First-principles data

Compound, Space group, System, Functional, Remark, Surface formation energy [J m⁻²]
F, "Cmce, No. 64", (100) face, r²SCAN+rVV10, -, 0.1
NiAsO3, "P-31m, No. 162", (0001) face, r²SCAN+U, -, 0.7
Ta2Be intermetallic, "I4/mcm, No. 140", (332) face, r2SCAN, -, 3.0
FeSi-type OsSi, -, (210) face, r2SCAN, -, 2.5
Ti2NbTl intermetallic, "P4/mmm, No. 123", (110) face, r2SCAN, -, 1.7
In3AlP4, P-43m, (100) surface, r2SCAN, -, 1.0
yttrium silicide (Y4Si3), "I-43d, No. 220", (100) face, r2SCAN, -, 1.3
AgAlTeSe, I212121, (102) surface, r2SCAN, -, 0.4
cerium hafnium oxide (CeHf7O16), "P1, No. 1", (010) face, r2SCAN, -, 1.3
gallium aluminum oxide (Ga2Al4O9), "P-3c1, No. 165", (0001) face, r2SCAN, -, 1.5
MnNi6Al, Fm-3m, (111) surface, r2SCAN, -, 2.1
Zn2VO4, P4122, (001) surface, r2SCAN, -, 1.0
HfCuSiAs, P4/nmm, (103) surface, r2SCAN, -, 1.5
Hg4SiS6, Cc, (001) surface, r2SCAN, -, 0.3
Ta3Ga2 intermetallic, "P4/mbm, No. 127", (211) face, r2SCAN, -, 2.4
CrTcOF5·4H2O, "P21, No. 4", (101) face, r²SCAN+U+rVV10, -, 0.7
Sr2ZnTeO6, C2/m, (20-1) surface, r2SCAN, perhaps lowered by a distortion, 1.1
praseodymium manganese oxide (PrMnO4), "I41/amd, No. 141", (100) face, r2SCAN, -, 0.6
Bi2Ru2O7 pyrochlore, -, (311) face, r2SCAN, -, 1.1
lanthanum manganese copper antimonide (La2Mn3Cu9Sb7), "P-6, No. 174", (11-20) face, r2SCAN, -, 0.8
silver zinc indium telluride (AgZnInTe3), "Cm, No. 8", (001) face, r²SCAN+rVV10, -, 0.5
B2 TiCo, "Pm-3m, No. 221", (211) face, r2SCAN, -, 2.6
copper telluride (Cu2Te3), "C2/m, No. 12", (111) face, r²SCAN+rVV10, -, 0.4
α-TiPd, -, (111) face, r2SCAN, -, 1.7